Computed values

With PBE, we obtain for AgLiNbO$_6$Ta (space group R3) (+2% uniaxial strain along [0001]) an energy relative to the unstrained cell of 2.203 meV/atom and a uniaxial stress, positive in tension of 3.171 GPa.